Simulation summary

## NaCaErF6 (space group P3), metal: Na
r2SCAN results
onset voltage of reduction relative to sodium: 0.00 V
theoretical Na capacity of the first reduction plateau: 0 mAh/g
oxidative decomposition voltage relative to sodium metal: 6.25 V
first-step Na extraction capacity: 78 mAh/g

## Na2NiO2 (space group Cmc21), metal: Na
r2SCAN results
onset voltage of reduction relative to sodium: 0.61 V
theoretical Na capacity of the first reduction plateau: 392 mAh/g
oxidative decomposition voltage relative to sodium metal: 1.29 V
first-step Na extraction capacity: 98 mAh/g